First-principles data

At the MACE-MPA-0 (machine-learned potential) level, RhLaGeO (P4/nmm, No. 129) shows an average volume per atom of 18.3 A^3/atom.